Crystal; Space group; System; Method; Remark; Surface energy [J/m²]
tetragonal Ta4MoCr(110) surface; P4/mmm; d_slab = 11.2 Å; DFT-r2SCAN; -; 2.72
HgZn4Te5; Imm2; (100) surface, 6.5 Å film; DFT-PBEsol; -; 0.31
tetragonal Mo4Cr(110) surface; I4/m; d_slab = 4.9 Å; HISS; doubtful: it includes the strain energy of another functional's geometry; 3.83
TaMn2Co3; Cmmm; (010) surface, 12.3 Å film; DFT-r2SCAN; -; 2.78
tetragonal CoNi2Ga3(110) surface; P4/mmm; d_slab = 8.0 Å; HSEsol; doubtful: it includes the strain energy of another functional's geometry; 1.69
RhTaO4; P2/c; (001) surface, 5.1 Å film; DFT-PBEsol; -; 1.59
tetragonal LaScAl2(110) surface; P4/mmm; d_slab = 7.5 Å; DFT-r2SCAN; -; 1.11
rhombohedral Ti2RhC(11-20) surface; R-3m; d_slab = 4.4 Å; DFT-r2SCAN; -; 2.62
tetragonal Ra2TeF2(100) surface; I4/mmm; d_slab = 4.4 Å; DFT-r2SCAN; -; 0.45
B2 ScIr(110) surface; -; d_slab = 13.5 Å; DFT-r2SCAN; -; 1.99
hexagonal Mg2FeGa3(10-10) surface; P6_3/mmc; d_slab = 9.0 Å; DFT-HSE06; doubtful: it includes the strain energy of another functional's geometry; 0.67
tetragonal ScRuIn(110) surface; I4mm; d_slab = 11.8 Å; vdW-DF3-opt1; doubtful: it includes the strain energy of another functional's geometry; 1.66
tetragonal CuZrP2(100) surface; P4/nmm; d_slab = 8.9 Å; DFT-HSE06; doubtful: it includes the strain energy of another functional's geometry; 1.55
orthorhombic ZrGe3(001) surface; Cmcm; d_slab = 5.7 Å; DFT-HSE06; doubtful: it includes the strain energy of another functional's geometry; 1.21
rhombohedral Pd3S2(0001) surface; R32; d_slab = 10.3 Å; DFT-PBEsol; -; 0.91
hexagonal TaWCN(11-20) surface; P-6m2; d_slab = 5.8 Å; DFT-HSE06; doubtful: it includes the strain energy of another functional's geometry; 3.51
Hf2WTiO8; Imm2; (010) surface, 10.1 Å film; DFT-HSE06; doubtful: it includes the strain energy of another functional's geometry; 0.78
orthorhombic Cd2ZnS2Te(010) surface; Imm2; d_slab = 8.4 Å; HSE12+SOC; doubtful: it includes the strain energy of another functional's geometry; 0.34
tetragonal CaMgZn2Al(100) surface; I-4m2; d_slab = 6.3 Å; SevenNet-l3i5 (machine-learned potential); -; 0.70
W3MoC4; P-6m2; (11-20) surface, 7.2 Å film; r2SCAN+SOC; doubtful: it includes the strain energy of another functional's geometry; 3.89
orthorhombic Ca3Mg2In2(100) surface; Immm; d_slab = 9.3 Å; SevenNet-0 (machine-learned potential); -; 0.44
ThZrTiO6; Cm; (010) surface, 5.8 Å film; DFT-PBEsol; -; 1.04
orthorhombic Y2AgSe(110) surface; Cmcm; d_slab = 11.7 Å; PET-OMAD-S (machine-learned potential); -; 1.08
monoclinic Sr2SnO2S2(010) surface; C2/m; d_slab = 3.8 Å; DFT-r2SCAN; -; 0.59
tetragonal RuNi4Al5(110) surface; P4/m; d_slab = 13.6 Å; DFT-PBEsol; -; 2.28
tetragonal Hf2CrRh(110) surface; P4/mmm; d_slab = 9.0 Å; DFT-r2SCAN; -; 1.89
tetragonal TiBi2(101) surface; I4/mcm; d_slab = 8.9 Å; DFT-HSE06; doubtful: it includes the strain energy of another functional's geometry; 0.72
RuPt3; P4/mmm; (110) surface, 3.9 Å film; DFT-HSE06; doubtful: it includes the strain energy of another functional's geometry; 2.27
trigonal Cu2Al(10-10) surface; P-3m1; d_slab = 10.7 Å; DFT (LDA); doubtful: it includes the strain energy of another functional's geometry; 1.87
tetragonal Ti2TaZn(110) surface; P4/mmm; d_slab = 9.1 Å; DFT-r2SCAN; doubtful: the cells may differ in a second way, such as a distortion that only some of them made, so their differences needn't come from the stated change; 2.10
ScAu2Al; Fm-3m; (110) surface, 4.6 Å film; DFT-PBEsol; -; 1.25
orthorhombic Ru3Rh2CoAl6(001) surface; Immm; d_slab = 18.8 Å; MACE-MPA-0 (machine-learned potential); -; 2.18